Computed values

r2SCAN ΔSCF run on alpha-Al2O3 [R-3c], complex formed by a La-on-Al substitution and an O self-interstitial (La_Al–O_i), charge 0, atom: O with 1 O at 1.44 Å, 2 Al at 1.83 to 1.97 Å and 1 La at 2.51 Å, bonded to the defect's own O (remark: such values missed their lab check) finished: O 1s XPS chemical shift relative to the defect-free host = 1.47 eV, O 1s BE shift due to initial-state effects, relative to the perfect lattice = 1.77 eV, final-state term of the O 1s CLS (referenced to the defect-free bulk) = -0.30 eV
HSE06 ΔSCF on r2SCAN geometries run on a-GaZnO (Ga:Zn = 2:1), O atom (of those within 4 Å) whose 1s level changes most at interstitial H (charge -1) (remark: not checked against measurements; a learned potential made the glass; without the cell's charged background, about 0.2 eV higher per unit of positive charge; some sites include a lasting rearrangement of the glass; most sites probably have a lower form) finished: average O 1s binding energy of the 4 sites bonded to 1 Ga and 2 Zn minus the average for O in the defect-free film = -0.76 eV